DFT results

[optB88-vdW//rev-vdW-DF2] *CH3CH2I → *CH3CHI + *H on CH2CHCH2*-precovered Ru(0001), 2.9 CH2CHCH2* nm⁻², in-plane cell area 1.02 nm² (remark: not checked against measurements; an adsorbed state may be short-lived): energy change of the surface reaction, each species adsorbed on its own = 0.45 eV